Calculated properties

formula  system  theory  remark  result
low-density amorphous structure of InGaZnO4 at 5.53 grams per cubic centimetre  O atom (neighbours Ga at 1.87 Å (which has 4 O), Zn at 1.89 Å (4 O), In at 2.06 Å (5 O); 3.23 Å from the defect) at an O vacancy (charge 0; the missing O was bonded to 1 Ga and 3 Zn; nearest metals Zn at 1.7 Å, Ga at 1.8 Å, Zn at 2.2 Å, Zn at 3.3 Å and Zn at 3.5 Å)  r2SCAN with half a core hole  such values missed their lab check; a learned potential made the glass  O K-edge absorption onset shift relative to the same atom without the defect -0.86 eV; O K-edge XANES centroid shift (same atom, with defect minus without) 0.11 eV
amorphous indium-gallium oxide (2:1 In:Ga)  O atom (of those within 4 Å) whose 1s level changes most at an O vacancy (charge 0)  r2SCAN with half a core hole  such values missed their lab check; a learned potential made the glass; some sites may ionize in a larger cell; some sites aren't minima in HSE06; some sites include a lasting rearrangement of the glass  chemical shift of the O K-edge NEXAFS onset from the same atom's defect-free value, mean across 29 sites -0.30 eV; edge-onset shift ΔE in the O K-edge absorption spectrum versus the same atom in the defect-free host, lowest of 29 sites -0.89 eV; O K-edge XANES onset shift vs. the same atom without the defect (max of 29 sites) 0.53 eV; 1σ spread in the O K-edge onset shift across 29 sites 0.40 eV; shift in the O K-edge absorption threshold from that of the same atom with no defect, average of the 4 sites with bonds to 2 indium and 1 gallium atoms -0.58 eV; shift in the O K-edge absorption threshold from that of the same atom with no defect, average of the 6 sites with bonds to 2 indium and 2 gallium atoms -0.21 eV